Simulation summary

Task: estimate the DFT (PBE) result for a (112̄0) slab of MnCo [No. 187] (4.9 Å thick film) (remark: doubtful: it includes the strain energy of another functional's geometry).
Answer: γ_surf 3.30 J m-2

Q: What does DFT (r2SCAN) give for Li4AsP3Se8 [Cm]?
A: The ΔH_mix relative to LiAsSe₂ (C2/m) and LiPSe₂ (C2/m) is 0.984 meV/atom.

Task: estimate the DFT (LDA) result for a two-dimensional (2D) nanosheet of tin(IV) oxide [No. 186] (thickness 1 layer).
Answer: direction-averaged hole mass mh (harmonic mean) 3.418 m_e

Q: What does DFT (PBE) give for CuAg2TeS3I [Cm]?
A: The average distance d_avg from Ag to the 4 nearest atoms is 2.685 Å.

Q: What does DFT (r2SCAN) give for a sheet of BAs?
A: The EA is 4.11 eV.

Q: What does GFN1-xTB (tight binding) give for N_C (site 4 of 5) in ordered Ge₀.₂Si₀.₈C [No. 8] (1/15 substitution)?
A: The theoretical largest eigenvalue gap in the neighborhood of the Fermi level is 2.052 eV and the theoretical E_gap (HOMO-LUMO) is 0.000 eV.

Task: estimate the PET-OMAD-S (machine-learned potential) result for BaPbGe₂ [No. 12].
Answer: bulk modulus B 37 GPa

Task: estimate the PW91 result for V_Cl[0] (site 1 of 2) in a sheet of Sc₄COCl₄ (pure-element reservoirs, 20-atom supercell) (remark: doubtful: it includes the strain energy of another functional's geometry).
Answer: ΔEf 4.12 eV

Task: estimate the PW91 result for a (001) surface slab of Nb₃Au₂ (about 8 Å thick, with cadmium in place of the outermost gold).
Answer: DOS within ~0.2 eV of EF 0.922 states/eV per atom

As measured, SrO (Fm-3m) has an electron affinity of 1 eV.
Task: estimate the DFT (PBE) result for a (110) slab of rock-salt strontium monoxide [No. 225] (7.2 Å thick film).
Answer: EA 1.26 eV

In the lab, ScAlO3 (perovskite, Pnma) shows a longitudinal speed of sound of 10.08 km/s (isotropic aggregate value) and a transverse speed of sound of 5.72 km/s (isotropic aggregate).
Task: estimate the DFT (PBEsol) result for scandium orthoaluminate [No. 161].
Answer: elastic stiffness coefficient c13 99.54 GPa, elastic stiffness coefficient c33 251.1 GPa, elastic stiffness coefficient c44 104.1 GPa, νH 0.269, longitudinal sound speed in the polycrystalline material 8.951 km/s and polycrystalline transverse sound velocity 5.029 km/s

In the lab, Cu2O (Pn-3m) shows a longitudinal speed of sound of 4.5 km/s (single crystal) and a Debye temperature of 188 K (cuprite, 298 K).
Task: estimate the DFT (PBE) result for cuprite red copper oxide.
Answer: longitudinal sound speed in the polycrystalline material 4.517 km/s, polycrystalline transverse sound velocity 1.166 km/s and elastic Debye temperature θD 167.1 K